Simulation summary

When FE PbZr$_{0.5}$Ti$_{0.5}$O$_3$ (tetragonal, P4mm, (001) orientation) contacted on both sides by TiC(001) electrodes shorted together (17 cation planes thick, ending in (Zr,Ti)O2, ordered alloy, rock-salt TiC strained to fit the film, abrupt single-domain model, planes counted from the interface that the polarization points away from) is calculated with r2SCAN+rVV10 (remark: not checked against measurements; the electrode is strained by up to 7.7%), the out-of-plane polar cation–anion displacement in cation layer 13 is 0.32 angstrom, the out-of-plane polar cation–anion displacement in cation layer 14 is 0.43 angstrom, the out-of-plane polar cation–anion displacement in cation layer 15 is 0.31 angstrom, the out-of-plane polar cation–anion displacement in cation layer 16 is 0.47 angstrom and the out-of-plane polar cation–anion displacement in cation layer 17 is 0.19 angstrom.